DFT results

With r2SCAN+rVV10, we obtain for an unsupported (112) nanosheet comprising 8 cationic layers of t-HfO$_{2}$ (P42/nmc) (indexed using lattice constants 3.6 × 3.6 × 5.2 Å, double-sided O adsorption as peroxo species, +3 O per face per lateral cell of 36 Å²) (remark: not checked against measurements; it may have no barrier to the lower form; only metastable) a percent change in the distance between cation planes 2 and 3 with respect to the bulk (counting inward from each surface and averaging the two) of 1.1 %, a percent change in the distance between cation planes 3 and 4 with respect to the bulk (counting inward from each surface and averaging the two) of 4.0 % and a percent change in the distance between cation planes 4 and 5 with respect to the bulk (counting inward from each surface and averaging the two) of -4.1 %.